revTPSS predicts that NiAs-type magnesium selenide has an E − E_rocksalt of 12.85 meV per atom.